Computed values

At the rev-vdW-DF2 level, Mo(PF3)5 adsorbed on the silicon-terminated (112) face of tetragonal MoSi2 already carrying 15.7 silicon adatoms per square nanometer (1.65 nm² cell) (remark: the surface itself rearranges; the layer rearranges into a lower form than its reference; the search may have missed a lower arrangement of the layer; the layer is metastable) shows a shortest bond from adsorbate Mo to surface Si of 2.55 Å, a longest Mo-P bond length within the adsorbate of 2.35 Å and a longest F-P bond length within the adsorbate of 1.60 Å.

According to RPBE//rev-vdW-DF2, the reaction Ir(MeCp)(cod)* + O* → Ir(cod)* + cyclo[C(CH3)(O)CHCHCHCH]* on Ir(111) (cod: 1,5-cyclooctadiene) (remark: the path may rise further; only an estimate, as no saddle converged) has an activation barrier from the separately adsorbed reactants of 1.32 eV.

At the ωB97X-D3(BJ) level, the gas-phase silylation Cu(iPr-amd) + Si2H6 → Cu(SiH3) + SiH3N(C(CH3)(NCH(CH3)2))(CH(CH3)2) (iPr-amd: N,N'-diisopropylacetamidinate) shows a Cu-Si distance (new bond in the first product) of 2.25 Å, a Cu-Si Mayer bond order (new bond in the first product) of 1.07, a Hirshfeld charge on the Cu in the first product of 0.23 e, a Si-N distance (new bond in the second product) of 1.77 Å, a Si-N Mayer bond order (new bond in the second product) of 1.14 and a Hirshfeld charge on the Si in the second product of 0.31 e.

According to PBE0-D3(BJ)//ωB97X-D3(BJ), the gas-phase dissociative ionization e⁻ + BHMeCl → BHMe⁺ + Cl + 2 e⁻ (remark: not checked against measurements) has a thermochemical threshold energy at 0 K of 12.37 eV.

According to RPBE//rev-vdW-DF2, an adsorbed H atom on γ-TiAl(110) with Al termination (remark: the same calculation in rev-vdW-DF2 missed its lab check) has a formation energy (against H2(g)) of -0.40 eV.

At the HSE06 (relaxed in HSE06) level, N on O's site in amorphous In-Zn oxide (In:Zn = 2:1) (at an O site originally bonded to Zn at 1.98 Å, In at 2.12 Å, In at 2.12 Å, In at 2.59 Å) (remark: a learned potential made the glass; not checked against measurements, and a related check on crystals missed; one site in one model) shows a reaction energy of filling the O vacancy (negative if favourable) (from ½N2, charge 0 when empty and -1 when filled, Fermi level at the conduction band minimum) of -0.01 eV and a reaction energy of filling the O vacancy (negative if favourable) (from ½N2, charge +2 when empty and -1 when filled, Fermi level at the conduction band minimum) of 1.51 eV.

At the HSE06 on r2SCAN geometries level, an In atom (bonded to 4 O; to 5 O without the defect; 2.57 Å from the defect) at an O vacancy (charge 0; the missing O was bonded to 2 In, 1 Ga and 1 Zn; nearest metals Zn at 1.8 Å, Ga at 1.9 Å, In at 2.6 Å, In at 2.6 Å and Ga at 3.3 Å) in a-InGaZnO4 at a low density of 4.75 g/cm³ (remark: such values missed their lab check, which had only other elements; a learned potential made the glass) shows a quadrupole coupling C_Q of ¹¹⁵In of 407 MHz.

At the r2SCAN+rVV10 level, an I atom (bonded to Hf; accepting 2 H bonds from N; one of 4 alike) of intact adsorbed HfI4 on β-Si3N4(0001) with 6.0 NH2 and 6.0 NH per nm² (coverage 0.67 per nm²) shows a bond length I-Hf of 2.76 Å, a shortest hydrogen-bond length from H to its acceptor (accepted from N) of 2.81 Å and a height above the adsorbate-free surface's top heavy atom of 2.5 Å.

At the r2SCAN+rVV10 on rescaled rev-vdW-DF2 geometries level, the Sn_Rh defect 5.2 Å below the Rh(110) surface (remark: the same calculation in rev-vdW-DF2 missed its lab check on pure metals; run without spin, though it may be magnetic) shows a substitution energy (Sn taken from solid α-Sn, Rh returned to solid Rh) of -0.68 eV.

According to r2SCAN+rVV10, the reaction B-O + H2 → B-H + H-O of one molecule with one B-O bond in borophosphosilicate glass with three B and two P to 14 Si (modelled as Si28B6P4O75) (at one 1.36 Å bond picked for a low product, with the attacked B bonded to 3 O, and the leaving O to 1 B and 1 Si at an angle of 149° to the bond, before the molecule comes) (remark: the glass is a bond-switching model) has a Bader charge of the attacked B of 2.44 e and a Bader charge of the leaving O of -1.63 e.

At the r2SCAN+rVV10 level, a surface O atom (bonded to 2 Hf, and to C of the adsorbate; 0.5 Å below the adsorbate-free surface's top heavy atom) beside intact adsorbed hexafluoroacetylacetone (enol) on hydroxylated m-HfO2(-111) slab with 2.3 singly coordinated and 2.3 bridge-bonded OH groups per nm² of surface (coverage 0.76 per nm²) (remark: at best metastable, as a reacted form is lower; a bond of the surface opens) shows a shortest bond length O-Hf of 2.21 Å, a longest bond length O-Hf of 2.25 Å and a bond length O-C (to the adsorbate) of 1.38 Å.

According to optB88-vdW//rev-vdW-DF2, the reaction CCC* → C2* + C* on Al/Co-terminated CoAl(110) (remark: the same calculation in rev-vdW-DF2 missed its lab check; the program warned about an electronic state) has an activation barrier from the adsorbed reactant of 1.20 eV.